| compound | case | method | remark | quadrupole coupling C_Q of ¹⁷O [MHz] |
|---|---|---|---|---|
| amorphous InGaZnO4 (cooled at 3 K/ps) | O atom (bonded to 1 In, 1 Ga and 1 Zn; to 1 In, 2 Ga and 1 Zn without the defect; 3.65 Å from the defect) at an O vacancy (charge +2; the missing O was bonded to 1 In, 1 Ga and 2 Zn; nearest metals Zn at 1.8 Å, Zn at 1.8 Å, Ga at 2.7 Å, In at 3.0 Å and Zn at 3.0 Å) | HSE06 on r2SCAN geometries | such values missed their lab check; a learned potential made the glass; includes a lasting rearrangement of the glass; the sign means little, as η is near 1 | 3.06 |